Task: estimate the r2SCAN result for B1 AlN.
Answer: max. principal κ_L (300 K, BTE, r2SCAN) 75.33 W/m-K

Task: estimate the r2SCAN result for strontium iron aluminum oxide (Sr₂FeAl₃O₈) [P2₁, monoclinic].
Answer: G-modulus 43 GPa and elastic modulus (E) 108 GPa